Calculated properties

Zr2WTiSi4 (space group Pm), -1.6% uniaxial strain along [100] by LDA => DOS near E_F (about ±0.2 eV) 0.545 states/eV per atom, energy difference ΔE with respect to the unstrained lattice 3.859 meV per atom, σ_uniaxial (tensile > 0) -4.785 GPa
TaWSe4 (space group P-6m2), -1% uniaxial strain along [11-20] by optB88-vdW => DOS near E_F (about ±0.2 eV) 0.434 states/eV per atom
intermetallic Au3Pd (space group Pmmn) by PBE => DOS near E_F (about ±0.2 eV) 0.288 states/eV per atom
ReMoS2Se2 (space group P3m1) by r²SCAN+rVV10 => DOS near E_F (about ±0.2 eV) 0.471 states/eV per atom
ordered TiS1.5Se0.5 (space group P3m1), -2.4% biaxial strain in the (0001) plane, other dimensions held by LDA => DOS near E_F (about ±0.2 eV) 0.305 states/eV per atom
intermetallic Pt2CuAl6 (space group P-3m1), at 2 GPa by TPSS => DOS near E_F (about ±0.2 eV) 0.334 states/eV per atom
Na6CS (space group P-6m2) by PBEsol => DOS near E_F (about ±0.2 eV) 0.226 states/eV per atom
intermetallic AlCu (space group R-3m), on the lattice of PtCu by PBEsol => DOS near E_F (about ±0.2 eV) 0.340 states/eV per atom, Fermi velocity averaged over the Fermi surface 8.763 10⁵ m/s, Drude ħω_p (rms average over x, y and z) 7.855 eV, bare in-plane plasma frequency ω_p,ab 8.125 eV, c-axis Drude plasma frequency 7.286 eV, ⟨ρλ⟩ (orientational average) 8.148 10⁻¹⁶ Ω m²
Ge2SbGaTe5 (space group P3m1), +0.8% biaxial strain in the (0001) plane by PBE => DOS near E_F (about ±0.2 eV) 0.258 states/eV per atom
Ni2AlAs (space group Pmc21), +3% biaxial strain in the (100) plane, other dimensions held by PBE => DOS near E_F (about ±0.2 eV) 0.391 states/eV per atom
intermetallic WCo2Cu (space group P3m1) by PBE => DOS near E_F (about ±0.2 eV) 1.084 states/eV per atom, Fermi velocity averaged over the Fermi surface 2.707 10⁵ m/s, electron spin polarization in an energy window around E_F -43.04 %, maximum spin magnetic moment on a single atom 1.644 μ_B
intermetallic Mo2Co (space group Fm-3m) by PBE => DOS near E_F (about ±0.2 eV) 1.365 states/eV per atom, Fermi velocity averaged over the Fermi surface 3.207 10⁵ m/s